| compound | space group | case | method | mean density of states in a window of roughly ±0.2 eV centred on EF [states/eV per atom] | strain energy [meV per atom] | axial stress under uniaxial loading (tensile positive) [GPa] |
|---|---|---|---|---|---|---|
| Hf2NbC3 | P-3m1 | -0.8% axial strain in the [0001] direction | HSE | 0.203 | 1.203 | -4.018 |